amorphous-phase Ga<sub>2</sub>O<sub>3</sub>, O atom (bonded to 3 Ga; 3.75 Å from the defect) at interstitial H (charge -1; as H on metal; nearest metals Ga at 1.6 Å, Ga at 2.1 Å, Ga at 2.8 Å, Ga at 2.8 Å and Ga at 3.5 Å) by LAK on r²SCAN geometries (remark: such values missed their lab check; a learned potential made the glass; usually not the lowest form at this charge) -> ¹⁷O C_Q 5.47 MHz
a-In–Ga–Zn–O with cation ratio In:Ga:Zn = 2:3:1, O atom (bonded to 3 Ga; 3.43 Å from the defect) at an O vacancy (charge 0; the missing O was bonded to 1 In and 3 Ga; nearest metals In at 1.8 Å, Ga at 2.0 Å, Ga at 2.3 Å, Ga at 2.3 Å and Zn at 3.5 Å) by HSE06 on r²SCAN geometries (remark: such values missed their lab check; a learned potential made the glass) -> ¹⁷O C_Q 5.57 MHz
amorphous indium-gallium oxide (1:2 In:Ga), O atom (bonded to 3 Ga at 1.84 to 2.08 Å), pristine, quenched model 2 by r2SCAN (remark: such values missed their lab check; a learned potential made the glass) -> ¹⁷O C_Q 5.63 MHz, electric field gradient asymmetry parameter 0.66
a-InGaZnO<sub>4</sub> at a low density of 5.24 g/cm³, O atom (bonded to 1 Ga and 3 Zn; 3.46 Å from the defect) at interstitial H (charge -1; as a hydroxyl; nearest metals Ga at 2.5 Å, In at 2.8 Å, Zn at 3.1 Å, Ga at 3.2 Å and Zn at 5.4 Å) by LAK on r²SCAN geometries (remark: such values missed their lab check; a learned potential made the glass; it may ionize in a larger cell; metals trap two of the electrons, and in HSE06 such forms are almost never as stable as charge +1; includes a lasting rearrangement of the glass) -> ¹⁷O C_Q 3.30 MHz
amorphous indium-gallium oxide (2:1 In:Ga), O atom (neighbours Ga at 1.91 Å (which has 4 O), Ga at 1.98 Å (5 O), In at 2.27 Å (6 O), In at 2.40 Å (3 O); 2.51 Å from the defect) at an O vacancy holding one H (charge -1; as H on metal; the missing O was bonded to 2 In and 1 Ga; nearest metals In at 1.4 Å, In at 1.9 Å, Ga at 2.2 Å, In at 3.4 Å and In at 3.4 Å) by LAK on r²SCAN geometries (remark: such values missed their lab check; a learned potential made the glass; metals trap two of the electrons, and in HSE06 such forms are almost never as stable as charge +1) -> ¹⁷O C_Q -4.26 MHz, electric field gradient asymmetry parameter 0.58
a-In–Ga–Zn–O with cation ratio In:Ga:Zn = 1:3:2, O atom (bonded to 2 In, 1 Ga and 1 Zn; 3.73 Å from the defect) at interstitial H (charge +1; as a hydroxyl; nearest metals Ga at 2.5 Å, In at 2.6 Å, Zn at 2.7 Å, Ga at 2.9 Å and Ga at 3.3 Å) by LAK on r²SCAN geometries (remark: such values missed their lab check; a learned potential made the glass; the sign means little, as η is near 1) -> ¹⁷O C_Q 1.50 MHz
amorphous In-Ga oxide (In:Ga = 1:5), O atom (bonded to 3 Ga; 3.73 Å from the defect) at an O vacancy holding one H (charge -1; as H on metal; the missing O was bonded to 3 Ga; nearest metals Ga at 1.6 Å, In at 1.8 Å, Ga at 2.1 Å, Ga at 3.1 Å and Ga at 3.4 Å) by LAK on r²SCAN geometries (remark: such values missed their lab check; a learned potential made the glass; metals trap two of the electrons, and in HSE06 such forms are almost never as stable as charge +1) -> ¹⁷O C_Q 6.21 MHz
a-In–Ga–Zn–O with cation ratio In:Ga:Zn = 1:1:2, O atom (bonded to 3 In and 1 Zn; 2.99 Å from the defect) at an O vacancy holding one H (charge +1; as H on metal; the missing O was bonded to 3 In and 1 Zn; nearest metals Zn at 1.9 Å, In at 2.2 Å, In at 2.3 Å, In at 2.7 Å and Zn at 3.6 Å) by LAK on r²SCAN geometries (remark: such values missed their lab check; a learned potential made the glass; includes a lasting rearrangement of the glass) -> ¹⁷O C_Q -1.99 MHz
a-In–Ga–Zn–O with cation ratio In:Ga:Zn = 3:2:1, O atom (bonded to 2 In and 1 Ga at 1.86 to 2.11 Å) (the higher in coupling of 2 such), pristine, quenched model 2 by r2SCAN (remark: such values missed their lab check; a learned potential made the glass) -> ¹⁷O C_Q 5.54 MHz, electric field gradient asymmetry parameter 0.58
a-In–Ga–Zn–O with cation ratio In:Ga:Zn = 2:2:1, O atom (bonded to 1 In, 1 Ga and 1 Zn; 2.52 Å from the defect) at interstitial H (charge -1; as H on metal; nearest metals Zn at 1.6 Å, In at 2.3 Å, In at 2.6 Å, Ga at 3.4 Å and In at 3.6 Å) by r2SCAN (remark: such values missed their lab check; a learned potential made the glass; usually not the lowest form at this charge) -> ¹⁷O C_Q 6.37 MHz, electric field gradient asymmetry parameter 0.12
amorphous indium-gallium oxide (3:1 In:Ga), O atom (bonded to 3 In and 1 Ga at 1.92 to 2.42 Å) (the lower in coupling of 2 such), pristine, quenched model 3 by LAK on r²SCAN geometries (remark: such values missed their lab check; a learned potential made the glass) -> ¹⁷O C_Q -2.38 MHz
amorphous In-Ga-Zn oxide (In:Ga:Zn = 2:1:2), O atom (bonded to 3 In and 1 Ga; 3.97 Å from the defect) at interstitial H (charge +1; as a hydroxyl; nearest metals Ga at 2.4 Å, In at 2.4 Å, In at 2.7 Å, Zn at 2.8 Å and Zn at 3.0 Å) by LAK on r²SCAN geometries (remark: such values missed their lab check; a learned potential made the glass) -> ¹⁷O C_Q -1.09 MHz
a-In–Ga–Zn–O with cation ratio In:Ga:Zn = 1:2:1, O atom (bonded to 1 In, 2 Ga and 1 Zn; to 1 In and 3 Zn without the defect; 2.81 Å from the defect) at interstitial H (charge -1; as a hydroxyl; nearest metals Ga at 2.5 Å, Ga at 2.6 Å, Ga at 2.6 Å, In at 2.7 Å and Ga at 3.4 Å) by LAK on r²SCAN geometries (remark: such values missed their lab check; a learned potential made the glass; metals trap two of the electrons, and in HSE06 such forms are almost never as stable as charge +1; includes a lasting rearrangement of the glass) -> ¹⁷O C_Q -2.47 MHz
amorphous Ga-Zn oxide (Ga:Zn = 1:5), O atom (bonded to 1 Ga and 3 Zn; 3.29 Å from the defect) at interstitial H (charge -1; as a hydroxyl; nearest metals Zn at 2.4 Å, Zn at 2.4 Å, Zn at 2.4 Å, Ga at 2.9 Å and Zn at 2.9 Å) by HSE06 on r²SCAN geometries (remark: such values missed their lab check; a learned potential made the glass; metals trap two of the electrons, and in HSE06 such forms are almost never as stable as charge +1) -> ¹⁷O C_Q -2.05 MHz
a-In–Ga–Zn–O with cation ratio In:Ga:Zn = 4:1:1, O atom (bonded to 3 In and 1 Zn at 2.00 to 2.29 Å), pristine, quenched model 1 by r²SCAN with semicore states (remark: such values missed their lab check; a learned potential made the glass) -> ¹⁷O C_Q -2.11 MHz
a-In–Ga–Zn–O with cation ratio In:Ga:Zn = 2:1:1, O atom (bonded to 2 In and 1 Ga; to 3 In and 1 Ga without the defect; 3.51 Å from the defect) at interstitial H (charge +1; as a hydroxyl; nearest metals Ga at 2.3 Å, In at 2.4 Å, Ga at 2.5 Å, Ga at 2.8 Å and In at 3.0 Å) by r2SCAN (remark: such values missed their lab check; a learned potential made the glass) -> ¹⁷O C_Q -3.60 MHz, electric field gradient asymmetry parameter 0.70
amorphous indium-gallium oxide (1:1 In:Ga), O atom (bonded to 2 In and 1 Ga; 3.76 Å from the defect) at an O vacancy (charge +2; the missing O was bonded to 2 In and 1 Ga; nearest metals In at 2.2 Å, In at 2.4 Å, Ga at 2.8 Å, Ga at 3.1 Å and Ga at 3.4 Å) by HSE06 on r²SCAN geometries (remark: such values missed their lab check; a learned potential made the glass; includes a lasting rearrangement of the glass) -> ¹⁷O C_Q 5.94 MHz
a-In–Ga–Zn–O with cation ratio In:Ga:Zn = 5:1:3, O atom (bonded to 3 In and 1 Zn; 3.34 Å from the defect) at an O vacancy (charge +2; the missing O was bonded to 3 In and 1 Zn; nearest metals In at 2.3 Å, In at 2.7 Å, Zn at 2.7 Å, In at 2.8 Å and In at 3.4 Å) by LAK on r²SCAN geometries (remark: such values missed their lab check; a learned potential made the glass; includes a lasting rearrangement of the glass) -> ¹⁷O C_Q -2.71 MHz
amorphous indium-zinc oxide (1:3 In:Zn), O atom (bonded to 1 In and 3 Zn; to 1 In and 2 Zn without the defect; 3.13 Å from the defect) at an O vacancy holding one H (charge -1; as H on metal; the missing O was bonded to 4 Zn; nearest metals Zn at 1.3 Å, Zn at 1.7 Å, Zn at 1.7 Å, Zn at 2.8 Å and In at 3.3 Å) by LAK on r²SCAN geometries (remark: such values missed their lab check; a learned potential made the glass; it may ionize in a larger cell; metals trap two of the electrons, and in HSE06 such forms are almost never as stable as charge +1; includes a lasting rearrangement of the glass) -> ¹⁷O C_Q 2.03 MHz
amorphous In-Ga-Zn oxide (In:Ga:Zn = 1:3:6), O atom (bonded to 1 Ga and 3 Zn; 2.95 Å from the defect) at interstitial H (charge -1; as a hydroxyl; nearest metals Zn at 2.4 Å, Zn at 2.4 Å, Zn at 2.6 Å, Ga at 2.7 Å and Ga at 2.8 Å) by r2SCAN (remark: such values missed their lab check; a learned potential made the glass; metals trap two of the electrons, and in HSE06 such forms are almost never as stable as charge +1; includes a lasting rearrangement of the glass) -> ¹⁷O C_Q 2.58 MHz, electric field gradient asymmetry parameter 0.19
amorphous In-Zn oxide (In:Zn = 1:1), O atom (bonded to 4 Zn at 1.94 to 1.97 Å), defect-free, quenched sample 1 by HSE06 on r²SCAN geometries (remark: such values missed their lab check; a learned potential made the glass) -> ¹⁷O C_Q 2.00 MHz
a-In–Ga–Zn–O with cation ratio In:Ga:Zn = 4:2:3, O atom (neighbours Zn at 1.88 Å (which has 4 O), In at 2.12 Å (6 O), In at 2.17 Å (6 O), In at 2.60 Å (5 O); 2.65 Å from the defect) at interstitial H (charge -1; as H on metal; nearest metals In at 1.9 Å, In at 1.9 Å, Zn at 3.5 Å, Zn at 3.5 Å and In at 3.6 Å) by r2SCAN (remark: such values missed their lab check; a learned potential made the glass; usually not the lowest form at this charge; includes a lasting rearrangement of the glass) -> ¹⁷O C_Q -2.09 MHz, electric field gradient asymmetry parameter 0.44
a-In–Ga–Zn–O with cation ratio In:Ga:Zn = 10:1:1, O atom (bonded to 3 In and 1 Ga; 3.84 Å from the defect) at interstitial H (charge -1; as a hydroxyl; nearest metals In at 2.6 Å, In at 2.6 Å, In at 2.6 Å, In at 2.7 Å and In at 3.4 Å) by LAK on r²SCAN geometries (remark: such values missed their lab check; a learned potential made the glass; it may ionize in a larger cell; metals trap two of the electrons, and in HSE06 such forms are almost never as stable as charge +1) -> ¹⁷O C_Q 2.26 MHz
a-In–Ga–Zn–O with cation ratio In:Ga:Zn = 2:1:3, O atom (bonded to 1 In, 2 Ga and 1 Zn; to 2 In, 1 Ga and 1 Zn without the defect; 3.31 Å from the defect) at interstitial H (charge -1; as a hydroxyl; nearest metals Zn at 2.4 Å, Ga at 2.5 Å, In at 2.7 Å, In at 2.7 Å and In at 2.7 Å) by LAK on r²SCAN geometries (remark: such values missed their lab check; a learned potential made the glass; metals trap two of the electrons, and in HSE06 such forms are almost never as stable as charge +1; includes a lasting rearrangement of the glass) -> ¹⁷O C_Q 4.08 MHz